DFT results

Within PBEsol, NbWTi2O8 in Immm is found to have a formation energy referenced to the Cmmm phases of WTiO₄ and NbTiO₄ of -0.487 meV atom⁻¹.